Computed values

* H* + Ta(CH$_3$)$_3$Cl$_2$* → HCl* + Ta(CH$_3$)$_3$Cl* on Si-terminated TaSi$_2$(10$\bar{1}$2): r2SCAN+rVV10//rev-vdW-DF2 (remark: this method puts whole depositions too far uphill) reaction energy (each species adsorbed separately) 1.45 eV
* the aqueous cleavage of the Si-N bond of Si(NH2)F2-NHSiH3 (a cluster model of silicon nitride) by HF2⁻, 3 further explicit waters, etchant at 1 mol/L, associative path: DLPNO-CCSD(T)/CBS//B3LYP-D4 plus ωB97M-V/SMD solvation (remark: this method missed its lab check; the change with temperature is unreliable; ωB97M-V's Si-N barriers are far below those from measured etch rates) log10 of the Eyring rate per bond in s⁻¹ (80 °C, 1 mol/L of etchant) 6.0
* polar orthorhombic (Pca21) ZrO$_2$ with Sr on 3.12% of the cation sites and compensating vacancies on 1.56% of the O sites, in-plane lattice fixed to the polar phase's (111) plane at +1% biaxial strain, most stable orientation of this phase, one Zr$_{31}$SrO$_{63}$ special quasirandom structure: r2SCAN+rVV10 effective coordination number of Sr 6.3, mean bond length of Sr 2.450 Å, effective coordination number of Zr 6.6, mean bond length of Zr 2.148 Å, effective coordination number of O 3.3, mean bond length of O 2.149 Å
* ZB AlN containing 16.7% chromium (cation basis), 0 GPa, Al$_{40}$Cr$_8$N$_{48}$ quasirandom supercell, single configuration: GGA-PBEsol (remark: not checked against measurements) lattice constant a 4.387 Å
* gas-phase electron-impact dissociative ionization e + GeClBr → GeCl⁺ + Br + 2e: CCSD(T)//ωB97X-D3(BJ) (remark: not checked against measurements) thermochemical threshold energy at 0 K 10.78 eV
* an extra In atom in porous organosilicate glass (SiCOH) with two methyl groups to three Si, charge +1, mean over cells: DD-PBE0 on r2SCAN geometries (remark: not checked against measurements; the glass is a bond-switching model) barrier to migrate 10 Å from its lowest site 0.37 eV
* diamond cubic Si in Fd-3m, interstitial Ta, in its lowest form at each charge: DD-r2SCAN transition level above valence band (0/-1) 0.91 eV, pressure coefficient of the transition level's height above the valence band (0/-1) -16 meV/GPa, pressure coefficient of the transition level's depth below the conduction band (0/-1) -1 meV/GPa; vs experimental value: Si (Fd-3m): defect level below the conduction band = 0.22 eV (for Ta, acceptor, interstitial)
* bare Ru(0001), tricarbonyl(1,3-cyclohexadiene)ruthenium adsorbed on a full inhibitor layer of ethanol (bound by EtOH → C2H5O* + ½ H2; 5.7 per nm²), 1.57 nm² cell: optB88-vdW//r2SCAN+rVV10 (remark: not checked against measurements; it binds more strongly between the inhibitors) molecular adsorption energy (negative if bound) -0.61 eV
* gaseous Zn(O2CH)2, name: bis(formato)zinc: ωB97X-D3(BJ) zero-point energy 1.303 eV
* gas-phase reaction e + SnH$_2$ → SnH + H⁺ + 2e: CCSD(T)//ωB97X-D3(BJ) (remark: not checked against measurements) thermochemical threshold energy at 0 K 16.19 eV
* AlH(N(CH$_3$)$_2$)2/RhAl(110) (Al/Rh-terminated): optB88-vdW//rev-vdW-DF2 (remark: the same calculation in rev-vdW-DF2 missed its lab check) adsorption energy (negative if bound) -3.35 eV, formation energy (against Al(s), CH4(g), NH3(g) and H2(g)) 0.03 eV
* rutile SnO2 in P42/mnm, Al on Sn's site next to F on O's site, in its lowest form at each charge: HSEsol (remark: not checked against measurements) lowest principal value of the elastic dipole (positive if it expands the crystal) (charge 0) -16.0 eV, middle principal value of the elastic dipole (positive if it expands the crystal) (charge 0) -13.1 eV, highest principal value of the elastic dipole (positive if it expands the crystal) (charge 0) -0.8 eV
* reaction Ni(tmeda)* → Ni* + tmeda* on Ni-terminated δ-Ni2Si(100) (axes b < a < c), tmeda: tetramethylethylenediamine: rev-vdW-DF2 (remark: this method missed its lab check) activation barrier from the adsorbed reactant 0.91 eV
* a-SiO$_2$ with an OH site density of 4.1 sites/nm², reaction O-H* + MoCp2H2 → O-MoH(C5H5)2* + H2 (MoCp2H2 = bis(cyclopentadienyl)dihydridomolybdenum), lateral cell area: 1.45 nm²: ωB97M-V//r2SCAN+rVV10 (remark: r2SCAN+rVV10 missed its lab check on barriers; a higher saddle may lie on the way; one patch of a glass that a learned potential made; the reference surface relaxed to a lower form; the slab has a lower form; the surface rearranged as it relaxed) transition-state energy (relative to the separated reactants) 0.20 eV
* RhSi in Pnma, (001) surface plane, outer planes as cut: Rh/Si/Si/Rh at depths of 0.0/0.9/1.7/2.6 Å, axes: 5.6 × 3.1 × 6.4 Å: RPBE//rev-vdW-DF2 (remark: not checked against measurements) work function 4.40 eV
* solid Cu(C13H17N2)2 (C13H17N2 has SMILES CCN=C(C)C=C([N-]C)c1ccccc1), molecular crystal, SG P$\bar{1}$, 2 f.u./primitive cell: r2SCAN+rVV10//rev-vdW-DF2 (remark: the same calculation in rev-vdW-DF2 missed its lab check on differences between like compounds) static sublimation energy (no vibrations) 170.0 kJ/mol, sublimation enthalpy at 298 K (estimated as the static energy minus 2RT) 165.1 kJ/mol
* pair of neutral Cl and Sn atoms in vacuum, lowest-energy electronic solution found, vs. two non-interacting atoms: scalar-relativistic CCSD(T) (remark: not checked against measurements) interaction energy (1.6 Å apart) 9.059 eV, interaction energy (1.8 Å apart) 1.081 eV, interaction energy (2 Å apart) -2.320 eV, interaction energy (2.2 Å apart) -3.548 eV
* Si–Si bond cleavage in the silicon cluster model Si(SiH$_3$)(OH)$_2$-SiH$_3$ by aqueous HO$_2$⁻ with the O–O bond left intact, with 3 extra explicit water molecules and 1 M etchant, via an associative route: ωB97M-V/SMD//B3LYP-D4 (remark: this method missed its lab check) electronic energy of the reactant complex relative to the separated reactants -77.2 kJ/mol, electronic energy of the first transition state relative to the separated reactants (Si-O forms) -50.3 kJ/mol, electronic energy of the intermediate relative to the separated reactants (adduct) -70.7 kJ/mol, electronic energy of the second transition state relative to the separated reactants (Si-Si breaks and H transfer) -47.4 kJ/mol, electronic energy of the product complex relative to the separated reactants -165.2 kJ/mol
* Ga–P bond oxidation in GaCl$_2$(H$_2$O)-PH$_2$ (GaP cluster model) by aqueous Br$_2$, 3 extra explicit H2O, [etchant] = 1 M, multistep oxidation pathway: ωB97M-V/SMD//B3LYP-D4 (remark: this method missed its lab check; includes the metal's uptake of water; the metal may hold too few waters) Gibbs energy of the reactant complex relative to the separated reactants (25 °C) 0.4 kJ/mol, Gibbs energy of the first transition state relative to the separated reactants (P-Br forms and Br-Br breaks, 25 °C) 37.1 kJ/mol, Gibbs energy of the intermediate relative to the separated reactants (with the bond whole and no new group other than water on the metal after the oxidant has split, 25 °C) -144.7 kJ/mol, Gibbs energy of the product complex relative to the separated reactants (25 °C) -231.9 kJ/mol
* PtAl in P2$_1$3, atomic site-swapping disorder, LRO parameter 0.75, ordered = 1, random = 0: GGA-PBEsol density 12.4 g/cm³, volume change from the perfect crystal with as many sites (uncertain by 0.5 points or more) 2.9 %
* Cu_Ir at the Σ3 (112)[1$\bar{1}$0] STGB in CsCl-type IrAl, 1 solute atom per 0.88 nm²: GGA-PBEsol (remark: not checked against measurements) Rice-Wang change in the work of separation per solute atom (negative if embrittling) (solute at its most stable site on either fracture surface) -0.52 eV
* Ir5 cluster adsorbed on clean IrO$_2$(110), lowest-energy structure found, unreacted with the surface: r2SCAN+rVV10 (remark: this method missed its lab check; the thin slab distorts) energy per atom relative to the bulk metal 1.46 eV, binding energy per atom against free atoms (positive if bound) 6.12 eV, energy to split into adsorbed clusters of 3 and 2 atoms 3.09 eV
* Si–Br bond-breaking reaction of SiH(SiH$_3$)$_2$–Br, a cluster model for Si following halogen-based etching, with HF$_2$⁻(aq), with 3 extra explicit water molecules and 1 M etchant, via an associative route: ωB97M-V/SMD//B3LYP-D4 (remark: this method missed its lab check) Gibbs energy of the reactant complex relative to the separated reactants (25 °C) 19.1 kJ/mol, Gibbs energy of the intermediate relative to the separated reactants (adduct, 25 °C) -19.7 kJ/mol, Gibbs energy of the second transition state relative to the separated reactants (Si-Br breaks, 25 °C) 49.4 kJ/mol, Gibbs energy of the product complex relative to the separated reactants (25 °C) -39.8 kJ/mol
* SiC in P6$_3$mc, 4H, tensile loading ∥ [10$\bar{1}$0], uniaxial stress state: r²SCAN (remark: not checked against measurements) engineering tensile strain at the peak stress 17.5 %